| formula | symmetry | method | calculated minimum vertical gap between the valence and conduction bands [eV] |
|---|---|---|---|
| MgRuBr4 | Fdd2, no. 43 | HSE | 2.35 |